1. V$_{2}$Ru (No. 164): r2SCAN+SOC (remark: doubtful: the average over energy may be far from the value at the Fermi level itself, and can even change the other way) DOS near E$_{F}$ (about ±0.4 eV) 0.646 states/eV per atom
2. TiMo$_{3}$S$_{4}$Se$_{4}$ (No. 156): rVV10 DOS near E$_{F}$ (about ±0.4 eV) 0.161 states/eV per atom
3. Cu2TeS (P21): WC DOS near E$_{F}$ (about ±0.4 eV) 0.251 states/eV per atom
4. Mg$_{2}$ScTi$_{3}$S$_{8}$ (No. 166), neutral Ti vacancy defect, 28-atom host supercell: HSE03 DOS near E$_{F}$ (about ±0.4 eV) 0.216 states/eV per atom
5. NbW3S5Te3 (P3m1): r2SCAN+D3(BJ) DOS near E$_{F}$ (about ±0.4 eV) 0.266 states/eV per atom
6. ordered BaAg$_{2}$Sb$_{0.5}$As$_{1.5}$ (No. 115), neutral Ba vacancy defect, 30-atom host supercell: HSE12s (remark: doubtful: the average over energy may be far from the value at the Fermi level itself, and can even change the other way) DOS near E$_{F}$ (about ±0.4 eV) 0.347 states/eV per atom
7. Ti$_{4}$Ag$_{2}$Al$_{9}$Fe (No. 8), near configuration: hybrid DFT (HSE06) DOS near E$_{F}$ (about ±0.4 eV) 0.341 states/eV per atom, spin polarization near the Fermi level 4.71 %, total magnetization of the cell 4.051 μ_B, largest local magnetic moment (spin contribution) 3.023 μ_B
8. Mo$_{9}$NiSi$_{6}$ (No. 5): DFT (r2SCAN) DOS near E$_{F}$ (about ±0.4 eV) 0.572 states/eV per atom
9. Sc5Ge3 (P63/mcm), W substituting for Sc (8-fold site), 1 in 20: hybrid DFT (HSE06) DOS near E$_{F}$ (about ±0.4 eV) 0.376 states/eV per atom
10. TiTaAlC (No. 187), substitutional N impurity at the C site, 1 of 8 replaced: hybrid DFT (HSE06) DOS near E$_{F}$ (about ±0.4 eV) 0.272 states/eV per atom
11. Y$_{3}$InO (No. 194), substitutional S impurity at the O site, 1 of 6 replaced: DFT (LDA) DOS near E$_{F}$ (about ±0.4 eV) 0.838 states/eV per atom
12. Sc$_{5}$SiS$_{5}$ (No. 12): r2SCAN+SOC DOS near E$_{F}$ (about ±0.4 eV) 0.218 states/eV per atom
13. HfFe$_{4}$Al (No. 216): DFT (r2SCAN) DOS near E$_{F}$ (about ±0.4 eV) 0.735 states/eV per atom, spin polarization near the Fermi level -20.59 %, largest local magnetic moment (spin contribution) 2.234 μ_B
14. Hf$_{5}$MnSb$_{2}$ (No. 140): DFT-PBEsol DOS near E$_{F}$ (about ±0.4 eV) 0.879 states/eV per atom, spin polarization near the Fermi level 7.52 %, largest local magnetic moment (spin contribution) 0.987 μ_B
15. Ti3ZnC2 (P63/mmc), Zr substituting for Ti (3-fold site), 1 in 24: DFT-PBEsol DOS near E$_{F}$ (about ±0.4 eV) 0.516 states/eV per atom
16. CaYPt2 (P4/mmm), neutral Ca-on-Y antisite, 32-atom cell: DFT (r2SCAN) DOS near E$_{F}$ (about ±0.4 eV) 0.387 states/eV per atom